{"formula": "BiBrSr2", "sg": "R-3m", "xc": "r2SCAN+rVV10", "average volume per atom [Å³ per atom]": 37.0}
{"formula": "CoCuO6Te", "sg": "Pc", "xc": "r2SCAN+U", "elastic constant C46 [GPa]": -0.9}